r2SCAN+rVV10 gives a C atom (bonded to O and 2 C; one of 6 alike) of gaseous tris(acetylacetonato)gallium (Ga(acac)3) (isolated, in vacuum) a d(C–O) of 1.27 angstrom, a shortest C–C bond of 1.40 angstrom and a longest C–C bond of 1.50 angstrom. r2SCAN+rVV10 gives a C atom (in C5O5W; bonded to O and W, and to 3 Ru of the surface; one of 2 alike) of reacted W(CO)6 (split into C5O5W (on Ru) and CO (on Ru)) on Ru(0001), with a quarter layer of O in hcp hollows (2×2) (coverage 0.99 per nm²) (remark: other products may be lower) a d(C–O) of 1.23 angstrom, a d(C–W) of 2.07 angstrom, a shortest C–Ru bond length to the surface of 2.26 angstrom, a d_max(C–Ru) to the surface of 2.33 angstrom and a perpendicular height above the outermost heavy atom of the adsorbate-free substrate of 0.6 angstrom. r2SCAN+rVV10 predicts that a C atom (in CO; bonded to O, and to Ir of the surface; one of 2 alike) of the adsorbed product of the step W(CO)5* → W(CO)4* + CO* (earlier: W(CO)6 dissociates at its bond to CO) on bare Ir(111) (coverage 0.98 per nm²) (remark: the product may have lower forms) has a d(C–O) of 1.15 angstrom, a C–Ir(surf) bond length of 1.83 angstrom and a perpendicular height above the outermost heavy atom of the adsorbate-free substrate of 2.1 angstrom. r2SCAN+rVV10 predicts that a C atom (bonded to O and Co; one of 2 alike) of intact adsorbed Co(CO)3(NO) on bare Si(100), with buckled dimers (p(2×2)) (coverage 0.85 per nm²) has a d(C–O) of 1.15 angstrom, a d(C–Co) of 1.75 angstrom and a perpendicular height above the outermost heavy atom of the adsorbate-free substrate of 2.2 angstrom.